Computed values

Y$_6$P$_5$F (C2/m, No. 12) / r2SCAN meta-GGA / elastic constant C$_{46}$: 9.6 GPa
NiCaAs (P$\bar{6}$m2, No. 187) / r2SCAN meta-GGA / unscreened Drude plasma energy: 4.68 eV / smallest principal value of unscreened ħω_p: 2.24 eV / lowest plasmon frequency: 3.08 eV / interband absorption edge: 0.51 eV / spectral width of the transmission window above the plasmon: 0.00 eV / −ε$_1$/ε$_2$ at 633 nm: 0.28
KNa3Pa2Se6 (C2/m) / r2SCAN+rVV10 / volume per atom: 27.5 Å^3/atom
HoNd$_2$Rb$_3$Te$_6$ (C2/m, No. 12) / r2SCAN+rVV10 shifted to the HSE06 gap / refractive index in the long-wavelength limit: 2.48 / high-frequency dielectric constant: 6.14 / n(589 nm): 2.79 / long-wavelength Δn: 0.166 / Δn(589 nm): 0.309 / energy at which direct absorption first reaches 1 per micrometre: 2.72 eV
RbAlBP$_2$O$_9$H (P2$_1$/c, No. 14) / r2SCAN meta-GGA / energy separation between the two highest valence bands: 0.00 eV
Cs2Pd3(P2O7)2 (Cmc21) / r2SCAN meta-GGA / electron band mass: 11.00 m_0
Ti3NiPd3As4 (Pm) / r2SCAN meta-GGA / electric field gradient V$_{zz}$ at Ni: 3.29 ×10²¹ V/m² / η$_Q$(Ni): 0.10 / magnitude of C$_Q$(Ni): 12.9 MHz / frequency of the uppermost Ni NQR line: 6.45 MHz
Hf2Ti2N3 (C2/m) / r2SCAN meta-GGA / mean atoms-in-molecules (AIM) charge on Hf: 1.71 e / mean atoms-in-molecules (AIM) charge on Ti: 1.24 e / mean atoms-in-molecules (AIM) charge on N: -1.97 e
AgTlKI$_3$ (P2$_1$/m, No. 11) / r2SCAN+rVV10 / electric field gradient V$_{zz}$ at Ag: 0.87 ×10²¹ V/m² / η$_Q$(Ag): 0.92
SrYAl6 (Pmm2) / r2SCAN meta-GGA / elastic constant C$_{44}$: 44.4 GPa / elastic constant C$_{55}$: 49.6 GPa / elastic constant C$_{66}$: 48.3 GPa
Pt$_6$Pd$_5$Rh (Immm, No. 71) / r2SCAN meta-GGA / net magnetization: 0.34 T / spin polarisation at the Fermi level: -25 %
NaScW2O8 (P2/c) / r2SCAN meta-GGA / magnitude of C$_Q$(Sc): 13.9 MHz / frequency of the uppermost Sc NQR line: 2.77 MHz / electric field gradient V$_{zz}$ at W: 17.5 ×10²¹ V/m² / η$_Q$(W): 1
Ra$_2$CsI$_5$ (Immm, No. 71) / r2SCAN+rVV10 / electron m* (∥ b): 0.57 m_0 / m$_e$* along a: 0.60 m_0 / conduction-band effective mass along c: 0.97 m_0
Al$_8$Cr$_3$ (C2/m, No. 12) / r2SCAN meta-GGA (remark: metallic, and in good metals electrons carry most of the heat) / ratio of bulk to shear moduli (K/G): 1.20 / compressional wave velocity: 7.37 km/s / shear-wave speed c$_s$: 4.63 km/s / mean acoustic wave velocity: 5.10 km/s / Debye temp.: 618 K / κ$_{ph}$,min: 1.5 W m⁻¹ K⁻¹
Mg4PdAg2Au (R-3m) / r2SCAN meta-GGA (remark: metallic, and in good metals electrons carry most of the heat) / ratio of bulk to shear moduli (K/G): 2.38 / compressional wave velocity: 4.20 km/s / shear-wave speed c$_s$: 2.18 km/s / mean acoustic wave velocity: 2.44 km/s / Debye temp.: 281 K / κ$_{ph}$,min: 0.71 W m⁻¹ K⁻¹
SnAg$_5$Mg (C2/c, No. 15) / r2SCAN meta-GGA / electric field gradient V$_{zz}$ at Mg: 1.81 ×10²¹ V/m² / η$_Q$(Mg): 0.06 / magnitude of C$_Q$(Mg): 8.71 MHz / frequency of the uppermost Mg NQR line: 2.61 MHz / electric field gradient V$_{zz}$ at Sn: 10.6 ×10²¹ V/m² / η$_Q$(Sn): 0.84
Sr$_2$GeSbTe$_5$ (Cmc2$_1$, No. 36) / r2SCAN+rVV10 / ΔH$_f$: -0.91 eV atom⁻¹
C5H7O2Tl (Iba2) / r2SCAN+rVV10 / C 2p electron count per atom (filled states): 2.7 / band center ε_2p − E$_{VBM}$ of occupied C states: -4.86 eV / O 2p electron count per atom (filled states): 4.6 / band center ε_2p − E$_{VBM}$ of occupied O states: -3.23 eV
MnK$_2$Cl$_4$ (P2$_1$/c, No. 14) / r2SCAN+U+rVV10 / energy separation between the spin-up and spin-down valence band maxima: 0.88 eV / energy of the other spin channel's band edge above the conduction band minimum: 0.35 eV
SnZn$_2$Rb$_4$Ge (Amm2, No. 38) / HSE06 hybrid DFT / calculated smallest direct band-gap energy E$_g$,dir: 0.86 eV / calculated electronic band gap E$_g$ with SOC included: 0.76 eV / calculated lowest direct bandgap including spin-orbit interaction: 0.86 eV
Mn$_5$SO$_{12}$H$_8$ (P$\bar{1}$, No. 2) / r2SCAN+U / electric field gradient V$_{zz}$ at S: -1.52 ×10²¹ V/m² / η$_Q$(S): 0.98 / magnitude of C$_Q$(S): 2.55 MHz / frequency of the uppermost S NQR line: 1.46 MHz
SnAu$_2$CaS$_4$ (I222, No. 23) / r2SCAN+rVV10 / electron band mass: 0.45 m_0
YLaSi (I4/mmm, No. 139) / r2SCAN meta-GGA / ΔH$_f$: -0.62 eV atom⁻¹
Hf2NbGe (P4/mmm) / r2SCAN meta-GGA / mean atoms-in-molecules (AIM) charge on Hf: 0.93 e / mean atoms-in-molecules (AIM) charge on Nb: -0.41 e / mean atoms-in-molecules (AIM) charge on Ge: -1.44 e
BaSHI (P6$_3$mc, No. 186) / r2SCAN+rVV10 / energy separation between the two highest valence bands: 0.00 eV
TiCs$_2$Te$_3$ (Cmcm, No. 63) / r2SCAN+rVV10 / Te 5p electron count per atom (filled states): 4.8 / band center ε_5p − E$_{VBM}$ of occupied Te states: -1.88 eV
AlAgLi$_4$ (Immm, No. 71) / r2SCAN meta-GGA / ΔH$_f$: -0.16 eV atom⁻¹
Hf2VSi2 (P4/mbm) / r2SCAN meta-GGA / electronic density of states N(E$_F$) with SO coupling: 0.45 per eV per atom / cohesive energy including spin-orbit coupling: 5.97 eV atom⁻¹
Ir$_2$LaGe (I4$_1$/amd, No. 141) / r2SCAN meta-GGA / lightness (L*): 77 / CIE 1976 a* coordinate: -1 / CIELAB b*: 1 / C*$_{ab}$: 1
Al$_5$Fe$_6$V (C2/m, No. 12) / r2SCAN meta-GGA / V 3d electron count per atom (filled states): 3.9 / centre of gravity of the occupied V 3d states with respect to the Fermi energy: -2.23 eV / Fe 3d electron count per atom (filled states): 7.0 / centre of gravity of the occupied Fe 3d states with respect to the Fermi energy: -2.24 eV / Al 3p electron count per atom (filled states): 2.4 / centre of gravity of the occupied Al 3p states with respect to the Fermi energy: -3.96 eV
Au$_{10}$CaBa (Pmmm, No. 47) / r2SCAN meta-GGA / calculated band-gap energy: 0.00 eV
CrNb$_3$P$_6$O$_{24}$ (R3, No. 146) / r2SCAN+U / pressure derivative of the band gap: -9.9 meV/GPa / calculated band gap volume deformation potential: 0.66 eV / calculated derivative of the smallest direct gap with respect to ln V: 0.31 eV / logarithmic volume derivative of the magnetic moment: -0.04 / bulk modulus: 66.8 GPa